H-decorated O vacancy near the interface of amorphous ZrO₂ on amorphous Al₂O₃ (z = 5.2 Å into amorphous Al₂O₃, with z = 0 at interface 1) was studied in HSE (remark: one site in one model; a nearby site is lower; a lower state of another sort isn't counted; a lower structure may be missing; the passivant doesn't stay bonded at the defect; binding against interstitial H probably comes from the glass's unlike sites, not an attraction; includes a wider rearrangement of the stack; its depth differs with its charge; not checked against measurements), where its binding energy (positive if bound) relative to interstitial H 4.7 Å into the amorphous Al₂O₃, Fermi level at mid-gap of amorphous ZrO₂ equals 1.51 eV.